Crystal & Symmetry & System & Theory & Remark & Result \\
\hline
additional H atom in a-WSi$_{2}$ & - & average over simulation cells, zero-point energy not included & RPBE on rescaled r2SCAN geometries & not checked against measurements; a cell of the glass isn't fully settled; the chain of hops may not join up in DFT; for H in metallic glasses such barriers are mostly above the measured ones; a learned potential made the glass & activation energy for permeation per atom relative to H$_{2}$ gas 1.13 eV; activation energy for diffusion 0.98 eV \\
a-Al$_{2}$O$_{3}$ with an OH site density of 7.2 sites/nm² & - & reaction O-[C3H9Si]* + MoCl5 → O-MoCl4* + [C3H9Si]Cl at a full inhibitor layer of (dimethylamino)trimethylsilane (bound by SiMe3(NMe2) + H* → SiC3H9* + C2H7N; 2.7 per nm²), less one molecule per cell,, 1.11 nm² of surface per supercell & optB88-vdW//r2SCAN+rVV10 & not checked against measurements; one patch of a glass that a learned potential made; the slab has a lower form & ΔE$_{TS}$ (vs. separated reactants) -0.01 eV; activation energy from the adsorbed state 1.54 eV; ΔE, separated reactants → adsorbed products -1.84 eV; ΔE$_{rxn}$ (separated reactants → separated products) -1.19 eV \\
interstitial O in a stack of a-Al$_{2}$O$_{3}$ between W(110) electrodes, O-enriched by 6.2 per nm² & - & 1.3 Å from the outermost atomic plane of the electrode at interface 2, 8.8×10¹³ cm⁻² & DFT (PBEsol) & one site in one model; not checked against measurements & E$_{form}$ (E$_{F}$ = electrode Fermi level, μ referenced to molecular O$_{2}$) -3.99 eV \\
clean RuAl(110) & - & C atom (bonded to 3 H and C; C-C 1.53 Å; one of 2 alike) of intact adsorbed GaEt3, 1.00 nm⁻² coverage & r2SCAN+rVV10 & partly dissociated, with a bond stretched by over 18%; at best metastable, as a reacted form is lower & shortest C–H bond 1.09 angstrom; longest C–H bond length 1.10 angstrom; height relative to the topmost heavy atom of the surface before adsorption 3.4 angstrom \\
reaction Ir(cyclo[CCH2CH2CHCHCH2CH2CH])(EtCp)* → Ir(EtCp)* + cyclo[CCH2CH2CHCHCH2CH2CH]* on Ir(211) & - & - & r2SCAN+rVV10//rev-vdW-DF2 & this method puts whole depositions too far uphill & reaction energy for separately adsorbed reactants and products -0.54 eV \\
the gas-phase silylation Ta(CH3)3Cl2 + Si2H6 → Ta(SiH3)(CH3)3Cl + SiH3Cl & - & - & transition-state theory with Eckart tunneling on PBE0-D3(BJ)//ωB97X-D3(BJ) & not checked against measurements & decadic logarithm of the reaction rate constant in cm³ per molecule per second at 100 °C in the high-pressure limit -39.3; decadic logarithm of the reaction rate constant in cm³ per molecule per second at 200 °C in the high-pressure limit -34.3; decadic logarithm of the reaction rate constant in cm³ per molecule per second at 300 °C in the high-pressure limit -31.0; decadic logarithm of the reaction rate constant in cm³ per molecule per second at 400 °C in the high-pressure limit -28.6 \\
a-InGaZnO$_{4}$ cooled at a rate of 3 × 10¹² K/s & - & O atom (bonded to 1 In and 2 Ga; to 1 In, 1 Ga and 2 Zn without the defect; 2.53 Å from the defect) at interstitial H (charge -1; as a hydroxyl; nearest metals Ga at 2.4 Å, In at 2.4 Å, Zn at 2.4 Å, In at 2.7 Å and Ga at 3.4 Å) & r2SCAN meta-GGA & not checked against measurements; a learned potential made the glass; metals trap two of the electrons, and in HSE06 such forms are almost never as stable as charge +1; includes a lasting rearrangement of the glass; without the cell's charged background, about 0.2 eV higher per unit of positive charge; with the core hole its sign may differ & initial-state oxygen 1s core-electron binding energy minus its mean value in the film without defects -0.03 eV; ΔE$_{B}$(O 1s, initial state) with respect to the same site in the defect-free cell -0.39 eV \\
gas-phase dissociative ionization e⁻ + Ru(CO)3(NCMe) → Ru(CO)2(NCMe) + CO⁺ + 2 e⁻ & - & NCMe: acetonitrile & r2SCAN-D4//ωB97X-D3(BJ) & not checked against measurements & thermochemical threshold at 0 K 15.75 eV \\
(Mg, O)-codoped Al$_{0.67}$Sc$_{0.33}$N in the layered hexagonal structure (buckling fixed at zero, 8.33% cation and 8.33% anion substitution, respectively) & - & cell and ions relaxed to zero stress, single Al$_{28}$Sc$_{16}$Mg$_{4}$N$_{44}$O$_{4}$ SQS cell & DFT-LDA & not checked against measurements & unit-cell parameter a 3.420 angstrom; cell parameter c 4.253 angstrom \\
IF$_{5}$/α-cristobalite SiO$_{2}$(101), single-silanol density 4.9 nm⁻² & - & molecular adsorption, coverage 0.61 nm⁻² & r2SCAN+rVV10 & - & shortest donor-H-to-acceptor distance in O-H···F hydrogen bonds from the surface 1.82 angstrom; largest change in I-F bond length on adsorption 0.055 angstrom \\
filled skutterudite LaOs$_{4}$As$_{12}$ & - & r2SCAN lattice parameters and atomic positions & r2SCAN with spin–orbit coupling + Boltzmann transport with a constant mean free path & not checked against measurements & Δρ$_{⊥}$/ρ$_{0}$ (orbital, averaged over three axes, Bλ = 100 T·nm) 1.1 %; Δρ$_{⊥}$/ρ$_{0}$ (orbital, averaged over three axes, Bλ = 1000 T·nm) 35 %; longitudinal orbital magnetoresistance Δρ/ρ at Bℓ = 100 T nm, averaged over three axes 0.42 %; longitudinal orbital magnetoresistance Δρ/ρ at Bℓ = 1000 T nm, averaged over three axes 11 % \\
clean Ru(0001) surface & - & reaction Hf(NMe2)4 → Hf(NMe2)3* + NMe2* (Hf(NMe2)4 = tetrakis(dimethylamido)hafnium) at a full inhibitor layer of iodoethane (bound by EtI → C2H4* + I* + ½ H2; 2.5 per nm²), less one molecule per cell,, 1.57 nm² of surface per supercell & r2SCAN+rVV10 & the inhibitors move aside, over an unknown barrier & Bader partial charge on the reacting Hf atom in the transition-state structure 2.29 e; Bader partial charge on the reacting N atom in the transition-state structure -1.08 e \\
hydroxylated m-ZrO$_{2}$($\bar{1}$11), bridging OH coverage 4.5 nm⁻² & - & reaction [C5H7O2]* + Ru(EtCp)2 → EtCp* + [C5H7O2]Ru(EtCp)* (Ru(EtCp)2 = bis(ethylcyclopentadienyl)ruthenium) at a full inhibitor layer of acetylacetone (enol) (bound by Hacac + OH* → C5H7O2* + H2O; 3.0 per nm²), A = 1.33 nm², P = 10 Pa & transition-state theory on optB88-vdW//r2SCAN+rVV10 & not checked against measurements; from a constrained structure, not a true saddle; with estimated vibrations & log10 of the rate constant from the adsorbed state in s⁻¹ at 250 °C -44.5 \\
silicon ad-atom on a single freestanding sheet of 2H-phase MoSe$_{2}$ & - & - & HSE06 hybrid DFT & the defect holds the carrier little better than the perfect sheet does; the same atoms are lower as another defect; such values missed their lab check & ε(0/1−) − E$_{v}$ 2.20 eV; E$_{c}$ − ε(0/1−) -0.22 eV; (0/-1) transition level referenced to vacuum -3.53 eV \\
a-InGaZnO (In:Ga:Zn = 1:1:2) & - & O atom (bonded to 2 Ga and 1 Zn; 3.13 Å from the defect) at interstitial H (charge +1; as a hydroxyl; nearest metals Ga at 2.4 Å, Zn at 2.6 Å, Zn at 2.8 Å, Ga at 2.8 Å and In at 3.0 Å) & LAK on r2SCAN geometries & such values missed their lab check; a learned potential made the glass & C_Q (e²qQ/h) of ¹⁷O -3.92 MHz \\
the aqueous cleavage of the Ge-O bond of GeH2(GeH3)-OH (a cluster model of germanium) by HF & - & 3 further explicit waters, etchant at 1 mol/L, associative path & B3LYP-D4/C-PCM & this method missed its lab check & free energy difference at 25 °C between the two points that fix the ωB97M-V barrier (upper minus lower) 63.1 kJ/mol \\
orthorhombic hafnium oxide & No. 29 & nitrogen incorporated on the oxygen sublattice (N$_\text{O}$), 4a site, nearest neighbours 3 Hf + 1 O, d$_{avg}$ = 2.21 Å & DD-RSH-CAM & - & nearest-neighbour N–Hf distance, charge state -1 2.00 angstrom; N dopant offset from the lattice site at q = -1 0.04 angstrom \\
an N dangling bond (backed by three Ga) near the interface of SiO2 on GaN(1-100) & - & 0.8 Å into the GaN from interface 1, total charge 0, reaction: N• + H2 → N-H + H & LC-ωPBE & one path at one site in one model; not checked against measurements & initial-state energy, E$_{IS}$, with the lone neutral dangling bond and H$_{2}$ in the gas phase as the energy zero 0.26 eV; apparent reaction barrier measured from the isolated neutral dangling bond and gaseous H$_{2}$ 0.42 eV; reaction energy from isolated reactants to isolated products -0.52 eV \\
C adatom defect on a suspended 1T-SnS$_{2}$ monolayer & - & - & r2SCAN+rVV10 with spin–orbit coupling & the same atoms are lower as another defect; such values missed their lab check & ε(0/1−) − E$_{v}$ 2.18 eV; E$_{c}$ − ε(0/1−) -0.23 eV; (0/-1) transition level referenced to vacuum -4.93 eV \\
B4 zinc oxide & - & aluminum incorporated on the zinc sublattice (Al$_\text{Zn}$), charge state +1, free-carrier scattering neglected, defect concentration 1 × 10²⁰ cm⁻³, T = 300 K, RTA & r2SCAN + T-matrix and Boltzmann transport & this method missed its lab check on dopants that give free carriers; the defect's scattering is probably a little low & phonon frequency at 50% thermal conductivity accumulation 2.0 THz; phonon MFP at 50% thermal conductivity accumulation 120 nm \\
otherwise clean Si(001)-2×1 & - & reaction GeH3* → GeH2* + H* (decomposition of an adsorbed fragment; the group's H moves to a surface Si atom that is three or more bonds from its site, and its Ge atom bonds to a surface Si atom that is two bonds from its site) at the two atoms of one dimer (Si-GeH3 and Si-H), 2.36 nm² cell & rev-vdW-DF2//r2SCAN+rVV10 & not checked against measurements; the path was followed in a higher electronic state & E$_{rxn}$ -0.51 eV \\
amorphous In-Zn oxide (In:Zn = 1:5) & - & Zn atom (bonded to 4 O at 1.91 to 1.98 Å) (the lower in coupling of 2 such), defect-free, quenched sample 2 & r2SCAN with semicore states & such values missed their lab check; a learned potential made the glass & ⁶⁷Zn NQCC (C_Q) 12.8 MHz \\
the reaction Nb(CH2)(CH3)* → Nb(CH3)* + CH2* on Si-terminated NbSi2(10-12) & - & - & rev-vdW-DF2 & this method missed its lab check & forward activation barrier from the adsorbed reactant 0.75 eV \\
neutral Li atom interacting with a neutral Ru atom in vacuum & - & lowest-lying state found, measured from the free-atom dissociation limit & scalar-relativistic ωB97M-V & not checked against measurements & pair interaction energy at an interatomic distance of 0.35 Å 802.9 eV; pair interaction energy at an interatomic distance of 0.4 Å 565.5 eV; pair interaction energy at an interatomic distance of 0.45 Å 405.7 eV; pair interaction energy at an interatomic distance of 0.5 Å 296.8 eV; pair interaction energy at an interatomic distance of 0.6 Å 167.9 eV; pair interaction energy at an interatomic distance of 0.7 Å 100.1 eV \\
aqueous [Fe(CN)5(H2O)]³⁻ & - & octahedral, singlet, ligand bound by 5 C; ligand, in any protonation state: cyanide & ωB97M-V/SMD//B3LYP-D4 with 12 explicit outer waters & a species may have a lower form & total charge on the outer waters from IAO population analysis -0.53 e \\
hexagonal intermetallic CaHgSn & No. 186 & r2SCAN lattice parameters and atomic positions & r2SCAN + Boltzmann transport with a constant relaxation time & this method missed its lab check on Hall coefficients for a constant mean free path; a component's sign depends on the scattering that is assumed; so anisotropic that a polycrystal's value can lie far from the mean & ordinary R$_{H}$ (B ∥ a, B → 0, 295 K) 17.2 ×10⁻¹⁰ m³/C; low-field ordinary R$_{H}$ (295 K, H ∥ c) -36.9 ×10⁻¹⁰ m³/C; directional mean of the ordinary Hall coefficient for ω$_{cτ}$ ≪ 1 at 295 K (R$_{H}$ < 0 for electrons) -0.793 ×10⁻¹⁰ m³/C \\
ZrO$_{2}$:Gd (Pca2₁, 6.25% cation-site substitution, 1.56% of O sites vacant for charge balance) & - & single-domain (111) epitaxial film at +1% in-plane biaxial strain, single Zr$_{30}$Gd$_{2}$O$_{63}$ SQS, 1 ∥ long axis, 3 ∥ polarization defined relative to the fluorite phase & DFT-LDA & not checked against measurements & elastic constant C$_{11}$ 340 GPa; elastic constant C$_{22}$ 382 GPa; elastic constant C$_{33}$ 382 GPa; elastic constant C$_{23}$ 136 GPa; elastic constant C$_{13}$ 115 GPa; elastic constant C$_{12}$ 149 GPa \\
product complex of the gas-phase ligand exchange Ir(acac)(CO)2 + SiH3N(CH3)2 → Ir(N(CH3)2)(CO)2 + SiH3OC(CH3)(CHC(CH3)(O)) & - & singlet; acac: acetylacetonate & PBE0-D3(BJ)//ωB97X-D3(BJ) & not checked against measurements & enthalpy minus the summed enthalpies of the isolated reactants, all at 298 K 70.8 kJ/mol \\
clean Cu(111) surface & - & N atom (bonded to 2 H and N, and to Cu of the surface) of intact adsorbed MeNHNH2, 1.14 nm⁻² coverage & PBEsol ΔSCF on r2SCAN+rVV10 geometries & not checked against measurements & core-level N 1s binding-energy shift (relative to N bonded to 2 H and N in gaseous MeNHNH2, after adding the adsorbate-free surface's work function) 0.04 eV \\
surface reaction CH$_{3}$NCH$_{2}$CH_ads → CH$_{3}$N_ads + CH$_{2}$CH_ads at the Ni/Si-terminated (111) surface of NiSi & - & - & optB88-vdW//rev-vdW-DF2 & not checked against measurements & reaction energy for separately adsorbed reactants and products -0.60 eV \\
an isolated pair of neutral Se and Rb atoms & - & lowest electronic state found, classical scattering by the repulsive part of the potential, by centre-of-mass energy & scalar-relativistic CCSD(T) & not checked against measurements & σ$_{m}$ at 100 eV 4.69 Å²; σ$_{m}$ at 300 eV 2.81 Å²; σ$_{m}$ at 1000 eV 1.47 Å²; σ$_{m}$ at 3000 eV 0.775 Å² \\
a single P adatom on bare θ-TaN(0001), ending in Ta & - & - & transition-state theory on RPBE with rev-vdW-DF2's prefactor & the same calculation in r2SCAN+rVV10 missed its lab check on barriers & k$_{hop}$ per path along the easiest direction (T = 25 °C) 19 s⁻¹; k$_{hop}$ per path along the easiest direction (T = 100 °C) 3800 s⁻¹; k$_{hop}$ per path along the easiest direction (T = 250 °C) 1.6e+06 s⁻¹; k$_{hop}$ per path along the easiest direction (T = 400 °C) 4.5e+07 s⁻¹ \\